- ligand release Al(N(CH3)2)F2* → AlF2* + N(CH3)2* on the Al-terminated D023 ZrAl3(110) slab: harmonic transition-state theory on RPBE//rev-vdW-DF2 log10 of the forward rate constant in s⁻¹ (200 °C) 5.9, log10 of the forward rate constant in s⁻¹ (300 °C) 7.2, log10 of the forward rate constant in s⁻¹ (400 °C) 8.2, log10 of the backward rate constant in s⁻¹ (300 °C, per site at unit coverages) 6.7, log10 of the reaction probability per collision from the gas (300 °C) 0.0
- reaction MoO2(acac)2* → MoO2(CH3C(O)CHC(CH2)O)(acac)* + H* on Mo(321) precovered with 5.4 CH3 per nm², 1.67 nm² cell, acac: acetylacetonate: harmonic transition-state theory on RPBE//rev-vdW-DF2 (remark: the layer rearranges into a higher form than its reference, and a lower one may exist; a stray imaginary mode, so a lower structure may lie near; the search may have missed a lower arrangement of the layer; may be too fast, as any rise to the separated fragments isn't counted) log10 of the forward rate constant in s⁻¹ (200 °C) 7.8, log10 of the forward rate constant in s⁻¹ (300 °C) 8.9, log10 of the forward rate constant in s⁻¹ (400 °C) 9.7
- the reaction Al(Me-amd)(C2H5)* → Al(C2H5)* + Me-amd* on Al/Ru-terminated RuAl(110), Me-amd: N,N'-dimethylacetamidinate: harmonic transition-state theory on optB88-vdW//rev-vdW-DF2 (remark: the same calculation in rev-vdW-DF2 missed its lab check on barriers) log10 of the forward rate constant in s⁻¹ (200 °C) 6.6, log10 of the forward rate constant in s⁻¹ (300 °C) 7.4, log10 of the forward rate constant in s⁻¹ (400 °C) 8.0, log10 of the backward rate constant in s⁻¹ (300 °C, per site at unit coverages) 8.5
- the reaction Ir(EtCp)* + O* → Ir* + cyclo[C(CH2CH3)(O)CHCHCHCH]* on Ir(211): harmonic transition-state theory on RPBE//rev-vdW-DF2 (remark: an adsorbate's ring lies on the surface, and has nearly left its metal; the saddle is only one stage's, and another may be higher; DFT didn't follow the whole path) log10 of the forward rate constant in s⁻¹ (200 °C, per site at unit coverages) -22.5, log10 of the forward rate constant in s⁻¹ (300 °C, per site at unit coverages) -16.5, log10 of the forward rate constant in s⁻¹ (400 °C, per site at unit coverages) -12.3
- reaction SiCl4* → SiCl3* + Cl* on Si-terminated CoSi2(111) precovered with 2.7 Me-amd per nm², 1.49 nm² cell, Me-amd: N,N'-dimethylacetamidinate: harmonic transition-state theory on RPBE//rev-vdW-DF2 (remark: the layer has a lower arrangement that the search missed; the barrier may be too low, as DFT didn't follow the whole path; may be too fast, as any rise to the separated fragments isn't counted) log10 of the forward rate constant in s⁻¹ (200 °C) 0.9, log10 of the forward rate constant in s⁻¹ (300 °C) 3.1, log10 of the forward rate constant in s⁻¹ (400 °C) 4.7, log10 of the reaction probability per collision from the gas (300 °C, if the layer doesn't block it) -11.5
- the reaction RhCl(PF3)2* → RhCl(PF3)* + PF3* on Rh(211) precovered with 11.2 B per nm², 1.78 nm² cell: harmonic transition-state theory on optB88-vdW//rev-vdW-DF2 (remark: the same calculation in rev-vdW-DF2 missed its lab check on clean surfaces' barriers; the surface itself rearranges; a bond is so stretched that an adsorbate may be little more than its pieces; it may split as it lands; may be too fast, as any rise to the separated fragments isn't counted) log10 of the forward rate constant in s⁻¹ (200 °C) 11.3, log10 of the forward rate constant in s⁻¹ (300 °C) 11.5, log10 of the forward rate constant in s⁻¹ (400 °C) 11.6
- reaction Co(acac)2* → Co(CH3C(O)CHC(CH2)O)(acac)* + H* on Co/Si-terminated CoSi(100) precovered with 1.9 acac per nm², 1.56 nm² cell, acac: acetylacetonate: harmonic transition-state theory on optB88-vdW//rev-vdW-DF2 (remark: the same calculation in rev-vdW-DF2 missed its lab check on clean surfaces' barriers; may be too fast, as any rise to the separated fragments isn't counted) log10 of the forward rate constant in s⁻¹ (200 °C) 0.8, log10 of the forward rate constant in s⁻¹ (300 °C) 2.7, log10 of the forward rate constant in s⁻¹ (400 °C) 4.0
- dissociation RuCl2(CO)3* → RuCl(CO)3* + Cl* on the mixed Ru/Si-terminated RuSi(110) surface (CsCl structure) precovered with 16.5 Ru atoms per nm², slab cell with a surface area of 0.97 nm²: harmonic transition-state theory on rev-vdW-DF2 (remark: this method missed its lab check on clean surfaces' barriers; the program warned about an electronic state; an adsorbed state may be short-lived; it may split as it lands; no saddle, as the path falls straight to the products; may be too fast, as any rise to the separated fragments isn't counted; further bonds break past the saddle) log10 of the forward rate constant in s⁻¹ (200 °C) 12.3, log10 of the forward rate constant in s⁻¹ (300 °C) 12.2, log10 of the forward rate constant in s⁻¹ (400 °C) 12.2
- the reaction SiClCH3* → CH3* + SiCl* on Si/Ti-terminated Ti5Si3(0001): harmonic transition-state theory on RPBE//rev-vdW-DF2 (remark: the program warned about an electronic state) log10 of the forward rate constant in s⁻¹ (200 °C) -0.2, log10 of the forward rate constant in s⁻¹ (300 °C) 2.3, log10 of the forward rate constant in s⁻¹ (400 °C) 4.0, log10 of the backward rate constant in s⁻¹ (300 °C, per site at unit coverages) 2.2
- SiH3N(CH3)2* → N(CH3)2* + SiH3* on CO-precovered (8.6 nm⁻²) Ni/Si-terminated NiSi(111), slab cell with a surface area of 1.16 nm²: harmonic transition-state theory on r2SCAN+rVV10//rev-vdW-DF2 (remark: the same calculation in rev-vdW-DF2 missed its lab check on clean surfaces' barriers; the surface itself rearranges; the layer rearranges into a higher form than its reference, and a lower one may exist; only an estimate, as no saddle converged; may be too fast, as any rise to the separated fragments isn't counted) log10 of the forward rate constant in s⁻¹ (200 °C) -16.0, log10 of the forward rate constant in s⁻¹ (300 °C) -11.5, log10 of the forward rate constant in s⁻¹ (400 °C) -8.4, log10 of the reaction probability per collision from the gas (300 °C, if the layer doesn't block it) -24.3
- the reaction NiCl2* → NiCl* + Cl* on Ni-terminated δ-Ni2Si(100) (axes b < a < c) precovered with 3.8 N(CH3)2 per nm², 1.05 nm² cell: harmonic transition-state theory on rev-vdW-DF2 (remark: this method missed its lab check on clean surfaces' barriers; the surface itself rearranges; the layer rearranges into a higher form than its reference, and a lower one may exist) log10 of the forward rate constant in s⁻¹ (200 °C) 11.8, log10 of the forward rate constant in s⁻¹ (300 °C) 12.0, log10 of the forward rate constant in s⁻¹ (400 °C) 12.1, log10 of the reaction probability per collision from the gas (300 °C, if the layer doesn't block it) 0.0
- reaction Mo((CH3)3CN)2(CH3NCH2)(N(CH3)2)* → Mo((CH3)3CN)2(N(CH3)2)* + CH3NCH2* on Si-terminated Mo5Si3(110): harmonic transition-state theory on optB88-vdW//rev-vdW-DF2 (remark: the same calculation in rev-vdW-DF2 missed its lab check on barriers; the barrier may be too low, as DFT didn't follow the whole path) log10 of the forward rate constant in s⁻¹ (200 °C) 10.2, log10 of the forward rate constant in s⁻¹ (300 °C) 10.7, log10 of the forward rate constant in s⁻¹ (400 °C) 11.0, log10 of the backward rate constant in s⁻¹ (300 °C, per site at unit coverages) -3.5
- reaction Mo(Cp)* → Mo* + (Cp)* on Mo/Si-terminated tetragonal MoSi2(110): harmonic transition-state theory on rev-vdW-DF2 (remark: this method missed its lab check on barriers; DFT didn't follow the whole path) log10 of the forward rate constant in s⁻¹ (200 °C) -9.5, log10 of the forward rate constant in s⁻¹ (300 °C) -5.8, log10 of the forward rate constant in s⁻¹ (400 °C) -3.2, log10 of the backward rate constant in s⁻¹ (300 °C, per site at unit coverages) 10.5
- elementary step H2O(ads) + Cl(ads) → HCl(ads) + OH(ads) on θ-CuAl2(101) (Al/Cu termination): harmonic transition-state theory on r2SCAN+rVV10//rev-vdW-DF2 (remark: the same calculation in rev-vdW-DF2 missed its lab check on barriers) log10 of the forward rate constant in s⁻¹ (200 °C, per site at unit coverages) 5.7, log10 of the forward rate constant in s⁻¹ (300 °C, per site at unit coverages) 6.9, log10 of the forward rate constant in s⁻¹ (400 °C, per site at unit coverages) 7.8, log10 of the backward rate constant in s⁻¹ (300 °C, per site at unit coverages) 11.9
- H loss from adsorbed AlH(CH3)2 to give Al(CH3)2* and H* on the Al/Ir termination of IrAl(110) after preadsorption of 9.8 F atoms nm⁻², slab cell with a surface area of 1.02 nm²: harmonic transition-state theory on rev-vdW-DF2 (remark: this method missed its lab check on clean surfaces' barriers; the surface itself rearranges; the layer rearranges into a higher form than its reference, and a lower one may exist; an adsorbed state may be short-lived; it may split as it lands; the layer has a lower arrangement that the search missed; the saddle has no imaginary mode on a rigid slab; the search may have missed a lower arrangement of the layer; may include a further rebuilding of the surface) log10 of the forward rate constant in s⁻¹ (200 °C) 10.2, log10 of the forward rate constant in s⁻¹ (300 °C) 10.7, log10 of the forward rate constant in s⁻¹ (400 °C) 11.0
- the reaction Al(acac)(CH3)* → Al(CH3)* + acac* on Ru(10-11), acac: acetylacetonate: harmonic transition-state theory on rev-vdW-DF2 (remark: this method missed its lab check on barriers; the barrier may be too low, as DFT didn't follow the whole path) log10 of the forward rate constant in s⁻¹ (200 °C) 2.5, log10 of the forward rate constant in s⁻¹ (300 °C) 4.5, log10 of the forward rate constant in s⁻¹ (400 °C) 5.9, log10 of the backward rate constant in s⁻¹ (300 °C, per site at unit coverages) 6.0
- cleavage of CH3CH2CHC* into CH3CHCHC* and H* on Al/Cu-terminated η2-CuAl(001) (setting with b shortest and a longest): harmonic transition-state theory on r2SCAN+rVV10//rev-vdW-DF2 (remark: the same calculation in rev-vdW-DF2 missed its lab check on barriers) log10 of the forward rate constant in s⁻¹ (200 °C) 1.1, log10 of the forward rate constant in s⁻¹ (300 °C) 3.1, log10 of the forward rate constant in s⁻¹ (400 °C) 4.5, log10 of the backward rate constant in s⁻¹ (300 °C, per site at unit coverages) 4.2
- Ni(CH2CHCH2)2* → Ni(CH2CHCH2)* + CH2CHCH2* on the (110) face of NiAl, Al/Ni-terminated, with 10.7 H nm⁻² preadsorbed, slab cell with a surface area of 0.94 nm²: harmonic transition-state theory on optB88-vdW//rev-vdW-DF2 (remark: the same calculation in rev-vdW-DF2 missed its lab check on clean surfaces' barriers; the layer rearranges into a higher form than its reference, and a lower one may exist; may be too fast, as any rise to the separated fragments isn't counted) log10 of the forward rate constant in s⁻¹ (200 °C) 12.8, log10 of the forward rate constant in s⁻¹ (300 °C) 12.8, log10 of the forward rate constant in s⁻¹ (400 °C) 12.9, log10 of the reaction probability per collision from the gas (300 °C, if the layer doesn't block it) 0.0
- reaction Pt(CH3)3(Cp)* → Pt(CH3)2(Cp)* + CH3* on Si-terminated PtSi(011) (axes b < a < c) precovered with 3.8 N(CH3)2 per nm², slab cell with a surface area of 1.58 nm²: harmonic transition-state theory on RPBE//rev-vdW-DF2 (remark: may be too fast, as any rise to the separated fragments isn't counted; the reactant is unbound in this method, so this means little) log10 of the forward rate constant in s⁻¹ (200 °C) -3.8, log10 of the forward rate constant in s⁻¹ (300 °C) -1.0, log10 of the forward rate constant in s⁻¹ (400 °C) 0.9
- dissociation of adsorbed Al(CH3CH(CH2)CH3)F into adsorbed Al(CH3CH(CH2)CH3) and adsorbed F on the Al-terminated Ni2Al3(10-11) surface: harmonic transition-state theory on rev-vdW-DF2 (remark: this method missed its lab check on barriers) log10 of the forward rate constant in s⁻¹ (200 °C) 9.4, log10 of the forward rate constant in s⁻¹ (300 °C) 10.1, log10 of the forward rate constant in s⁻¹ (400 °C) 10.5, log10 of the backward rate constant in s⁻¹ (300 °C, per site at unit coverages) 7.5
- the reaction RhCl2* → RhCl* + Cl* on Al/Rh-terminated RhAl(110) precovered with 7.9 CH per nm², 1.01 nm² cell: harmonic transition-state theory on RPBE//rev-vdW-DF2 (remark: the surface itself rearranges; the barrier may be too high, as the path starts above the reactants' lowest state; the saddle has no imaginary mode on a rigid slab; the layer rearranges into a higher form than its reference, and a lower one may exist; the search may have missed a lower arrangement of the layer; the barrier may be too low, as DFT didn't follow the whole path) log10 of the forward rate constant in s⁻¹ (200 °C) -1.8, log10 of the forward rate constant in s⁻¹ (300 °C) 0.7, log10 of the forward rate constant in s⁻¹ (400 °C) 2.5, log10 of the backward rate constant in s⁻¹ (300 °C, per site at unit coverages) 1.5
- Langmuir–Hinshelwood reaction of Ta(CH3)3Cl2* with H* yielding Ta(CH3)3Cl* and HCl* on N-terminated epsilon-TaN(10-11): harmonic transition-state theory on RPBE//rev-vdW-DF2 (remark: a much lower path may exist; only an estimate, as no saddle converged; a reactant or product has no intact minimum) log10 of the forward rate constant in s⁻¹ (200 °C, per site at unit coverages) -13.0, log10 of the forward rate constant in s⁻¹ (300 °C, per site at unit coverages) -8.3, log10 of the forward rate constant in s⁻¹ (400 °C, per site at unit coverages) -4.9
- the reaction MoF6* → MoF5* + F* on Si-terminated Mo3Si(110) precovered with 14.8 H per nm², 1.35 nm² cell: harmonic transition-state theory on RPBE//rev-vdW-DF2 (remark: may be too fast, as any rise to the separated fragments isn't counted) log10 of the forward rate constant in s⁻¹ (200 °C) 10.4, log10 of the forward rate constant in s⁻¹ (300 °C) 10.8, log10 of the forward rate constant in s⁻¹ (400 °C) 11.0
- I transfer from adsorbed SiBr3I to the Si/Ti-terminated C54-TiSi2(131) surface (unit cell with a < b < c) to give SiBr3* and I*: harmonic transition-state theory on r2SCAN+rVV10//rev-vdW-DF2 (remark: the same calculation in rev-vdW-DF2 missed its lab check on barriers; an adsorbate has partly split; it probably has a faster way to split; no saddle, as the path falls straight to the products) log10 of the forward rate constant in s⁻¹ (200 °C) 12.7, log10 of the forward rate constant in s⁻¹ (300 °C) 12.6, log10 of the forward rate constant in s⁻¹ (400 °C) 12.6
- cyclo[CH2CH2CH2CHCH]* → cyclo[CH2CH2CHCHCH]* + H* step on ZrSi2(021) (Si termination, axes c < a < b): harmonic transition-state theory on optB88-vdW//rev-vdW-DF2 (remark: the same calculation in rev-vdW-DF2 missed its lab check on barriers) log10 of the forward rate constant in s⁻¹ (200 °C) 2.8, log10 of the forward rate constant in s⁻¹ (300 °C) 4.6, log10 of the forward rate constant in s⁻¹ (400 °C) 6.0, log10 of the backward rate constant in s⁻¹ (300 °C, per site at unit coverages) 3.4, log10 of the reaction probability per collision from the gas (300 °C) -2.6
- reaction cyclo[C(CH3)CH2CH2CHCH]* → MeCpH* + H* on Si-terminated HfSi(210) (axes b < c < a), MeCpH: 1-methylcyclopentadiene: harmonic transition-state theory on r2SCAN+rVV10//rev-vdW-DF2 (remark: the same calculation in rev-vdW-DF2 missed its lab check on barriers) log10 of the forward rate constant in s⁻¹ (200 °C) 7.8, log10 of the forward rate constant in s⁻¹ (300 °C) 8.8, log10 of the forward rate constant in s⁻¹ (400 °C) 9.5, log10 of the backward rate constant in s⁻¹ (300 °C, per site at unit coverages) 8.1